{"formula": "strained Si(001)-2x1:Cl (−3.0% in-plane, negative for compression)", "case": "reaction H2(g) + Cl* → H* + HCl(g) (exchange with a surface group; the two bonds swap partners) at a surface Si atom, cell cross-section 2.22 nm² parallel to the surface", "xc": "ωB97M-V//r²SCAN+rVV10", "remark": "not checked against measurements", "energy barrier measured from the adsorbed state [eV]": 2.37, "ETS − E(separated reactants) [eV]": 2.33, "Eb,rev referenced to the adsorbed products [eV]": 1.79}
{"formula": "methyl-terminated amorphous SiO2 with residual OH (2.8 Si-CH3 and 1.4 OH per nm²), a model of SiOCH", "case": "reaction OH* + AcOH → OAc* + H2O (AcOH = acetic acid), cell footprint 1.45 nm²", "xc": "ωB97M-V//r²SCAN+rVV10", "remark": "r2SCAN+rVV10 missed its lab check on barriers; a lower, reacted state exists; one patch of a glass that a learned potential made; the slab may have a lower form", "reaction barrier from the adsorbed state [eV]": 0.94}